Simulation summary

As measured, bulk InAgTe2 (I-42d) has a smallest direct gap of 1.12 eV (300 K, absorption). Within PW91, InAgTe2(11-20) surface in R3m (film 6.9 angstroms in thickness) is found to have a theoretical E_g (direct) of 0.411 eV. W2NbSi6(001) surface in C2/m (film 9.0 angstroms in thickness) was studied in DFT (PBEsol), where its D(E) averaged from about 0.2 eV below to about 0.2 eV above E_F equals 0.525 states/eV per atom. Bismuth at the molybdenum position (next to 4 S and 2 Se) in a sheet of MoSSe (Bi doping level: 25%) was studied in DFT (PBEsol), where its workfunction equals 5.4 eV. A neutral hafnium-on-germanium antisite defect (site 1 of 2) in SnHfGe2O8 in C2 (simulation box of 24 atoms) was studied in HSE06@PBE, where its theoretical largest spacing between adjacent energy levels near the Fermi level equals 4.574 eV and its theoretical energy of the lowest unoccupied state relative to the highest occupied state equals 4.574 eV.